Simulation summary

Q: What does r2SCAN give for silicon at the Σ11 [11̄0](332) symmetrical tilt grain boundary in body-centered cubic tungsten (W-site substitution, solute areal density 1.06 nm⁻²)?
A: The closest Si-W approach is 2.53 angstrom, the Bader partial charge on the Si solute is -0.53 e and the increase in normal expansion over the pure, solute-free grain boundary is -0.05 angstrom.